Measurements on bulk ScBr3 (R-3) find an optical gap of 3.5 eV (p to d band edge, approximate, optical absorption).
Task: estimate the HSE12 result for a two-dimensional structure of rhombohedral ScBr3 (R-3) (3-layer slab).
Answer: calculated band-gap energy 4.72 eV